DFT results

* gaseous BF2Br, name: bromodifluoroborane: PBE0-D3(BJ)//ωB97X-D3(BJ) vertical ionization energy 11.70 eV, first adiabatic ionization energy 11.37 eV
* breaking of the Si–O bond in the SiO2 model compound Si(OSiH3)2F-OSiH3 by HF combined with ethanoic acid under aqueous conditions, reactants plus 3 explicit H2O, preformed etchant complex conc. 1 M, associative mechanism: ωB97M-V/SMD//B3LYP-D4 (remark: this method missed its lab check; the change with temperature is unreliable) Gibbs energy of activation at 80 °C taken as the largest increase from the reactants or any preceding minimum 56.2 kJ/mol, log10 of the pseudo-first-order Eyring rate constant per bond in s⁻¹ at 80 °C and 1 mol/L preassociated etchant 4.6
* tetragonal (P42/nmc) Hf0.5Zr0.5O2 with Ti on 6.25% of the cation sites, clamped to the polar phase's (001) plane at -3% biaxial strain, in its own lowest orientation, one quasi-random Hf15Zr15Ti2O64 cell: r²SCAN+rVV10 (remark: not checked against measurements) pseudocubic short-axis length 4.868 angstrom, intermediate pseudocubic lattice constant 5.086 angstrom, longest pseudocubic lattice parameter 5.268 angstrom
* [Pd(OH)5(H2O)]- in aqueous media, octahedrally coordinated, singlet spin state: B3LYP-D4/C-PCM with no outer waters d(O–H) of the most positively charged hydrogen 0.975 angstrom, vibrational ZPE 238.4 kJ/mol, ligancy of Pd 6
* single Zr atom on suspended single-layer 1T-PtSe2 with one V_Se in the top face: r²SCAN+rVV10 (remark: this method missed its lab check; a lower state that displaces an atom of the sheet isn't counted) E_b at the lowest-energy site, relative to the free atom (positive = bound) 7.55 eV, relative energy of the deepest site (zero: Zr atom in its bulk) -1.60 eV, energy relative to an adatom on the pristine sheet at its deepest site -3.95 eV
* amorphous In-Ga oxide (In:Ga = 1:5), O atom (bonded to 3 Ga; 2.60 Å from the defect) at an O vacancy holding one H (charge +1; as H on metal; the missing O was bonded to 3 Ga; nearest metals Ga at 1.8 Å, Ga at 2.2 Å, Ga at 2.3 Å, Ga at 2.8 Å and Ga at 3.4 Å): HSE06 on r²SCAN geometries (remark: such values missed their lab check; a learned potential made the glass) ¹⁷O QCC (C_Q) 3.95 MHz
* reaction Me-amd* + O* → CH3NC(CH3)NCH2* + OH* on Ru(10-15), Me-amd: N,N'-dimethylacetamidinate: RPBE//rev-vdW-DF2 transition-state energy relative to the separately adsorbed reactants 1.95 eV
* O vacancy with one extra Cl atom near the interface between (001)-oriented bixbyite In2O3 and an amorphous Al2O3 overlayer, within non-crystalline Al2O3, 1.2 Å from interface no. 1: HSE06 hybrid DFT (remark: one site in one model; shallow levels aren't counted) charge state q of lowest formation energy for E_F from VBM to CBM of bixbyite In2O3 1 e
* dried amorphous SiO2 surface with strained, exposed Si and a free OH density of 1.4 nm⁻², surface O atom (bonded to Cl of the adsorbate; 1.3 Å above the adsorbate-free surface's top heavy atom) beside reacted ClF3 (split into ClFO (with O from the slab, with no bond to the surface) and 2 × F (on Si)), at a coverage of 0.69/nm²: r²SCAN on r²SCAN+rVV10 geometries (remark: one small patch, and a learned potential made the glass; the surface is metastable, as it has a lower form; other products may be lower; less sure, as electrons probably drifted into a level that the hole pulls down) atoms-in-molecules (AIM) charge on O with the core vacancy present and its charge counted -0.44 e
* wurtzite AlN alloyed with Ca and Ta at 16.7% and 8.33% of the cation sites, respectively, σ = 0, single SQS configuration, Al36Ca8Ta4N48: r²SCAN+rVV10 (remark: the same calculation in HSE06 missed its lab check) calculated band-gap energy (counting any defect levels) 2.0 eV
* cation–anion codoped Pca2₁ HfO2 (Sc on 12.5% of cation sites, F on 6.25% of anion sites), cell and ions relaxed to zero stress, single Hf28Sc4O60F4 SQS cell, single-domain state, 1 along the long axis, 3 along P measured from the fluorite phase: r2SCAN meta-GGA (remark: not checked against measurements) piezoelectric tensor element e33 -1.08 C/m², piezoelectric tensor element e31 -1.70 C/m², piezoelectric tensor element e32 -1.38 C/m², piezoelectric tensor element e15 -0.33 C/m², piezoelectric tensor element e24 0.50 C/m²
* unsupported (-101) nanosheet comprising 8 cationic layers of m-Hf0.5Zr0.5O2 (P21/c), ordering: alternating Hf/Zr planes, biaxial strain: +1.5%, adsorbates: none: LDA on r²SCAN+rVV10 geometries (remark: not checked against measurements) γ_surf (mean of both faces, relative to the equally strained crystal) 1.5 J/m^2, ΔE vs. unstrained bulk m-phase (P21/c) 458.6 meV per cation, relative energy of the identically strained bulk counterpart (unstrained monoclinic P21/c bulk taken as zero) 40.0 meV per cation, absolute difference in E_vac between the top and bottom surfaces 0.00 eV